At the DFT (r2SCAN) level, Ca2OF2 (Cmmm) (at 1.5 GPa) shows a maximum distance from Ca to its first-shell neighbors of 2.437 Å and a relative volume change of -2.573 %.
At the DFT (PBE) level, AuCdSn2 (P-6m2, no. 187) (-2.4% strain applied along the [11-20] axis) shows a volume per atom of 26 Å³/atom.